Calculations on an O atom (bonded to 5 Zn; 3.52 Å from the defect) at an O vacancy (charge 0; the missing O was bonded to 1 In, 2 Ga and 1 Zn; nearest metals Ga at 1.7 Å, Zn at 1.8 Å, In at 2.4 Å, Ga at 2.5 Å and Ga at 3.4 Å) in amorphous InGaZnO4 of low density (5.53 g/cm³) with LAK on r2SCAN geometries (remark: such values missed their lab check; a learned potential made the glass) yield a quadrupole coupling C_Q of ¹⁷O of 2.32 MHz.